compound, space group, system, method, remark, result, experimental value
L12 Fe3Pt, Pm-3m, -, r2SCAN meta-GGA, -, DOS within ~0.2 eV of E_F 0.955 states/eV per atom; mean carrier speed at the Fermi energy 3.282 10⁵ m/s; spin polarization near the Fermi level -72.98 %; largest local spin magnetic moment μ_spin 2.963 μB, "ordered moment = 2.7 μB (ordered fcc, for Fe)"
WMoS3Te, P3m1, "N_S defect (site 3 of 3), substitution level 1/12", PBE+D3(BJ), -, energy of substitution 1.7 eV, -
MgPdO2(10-10) surface, R-3m, 4.4 Å thick film, r2SCAN meta-GGA, doubtful: it includes the strain energy of another functional's geometry, surface energy γ 1.0 J/m2, -
ZrTiO4, P2/c, "(001) surface, 7.6 Å film", DFT (PBEsol), -, ionization potential 6.2 eV, -
CdI2-type magnesium iodide, -, "two-dimensional structure, 4L", HSE06@PBE, -, conduction band minimum below the vacuum level 2.4 eV, -
YScTa2Ga4As4, C222, -, r²SCAN+rVV10, -, DOS within ~0.4 eV of E_F 0.401 states/eV per atom, -
hafnium oxide(001) surface, Pbca, 5.1 Å thick film, DFT-LDA, doubtful: it includes the strain energy of another functional's geometry, surface energy γ 1.8 J/m2, -
CsPt2Se3, R-3m, -, DFT (PBE), -, theoretical band-gap energy 1.0 eV, -
Ge3Si3N8, P-6, -, HSE06@PBE, -, theoretical largest E_g near the Fermi energy 4.368 eV; theoretical highest occupied to lowest unoccupied eigenvalue gap 4.368 eV, -
PdTa2S4Se2, C2/m, "two-dimensional structure, 1 monolayer", PBE+D3(BJ), -, heat of formation -0.8 eV per atom, -
Pt2Pb7Sn, Cm, "Sb_Pb defect (site 5 of 5), doped with 14.3% antimony", r2SCAN meta-GGA, -, DOS within ~0.4 eV of E_F 0.471 states/eV per atom, -
hcp silver(0001) surface, P63/mmc, 9.5 Å thick film, DFT (PBEsol), -, DOS within ~0.2 eV of E_F 0.305 states/eV per atom, -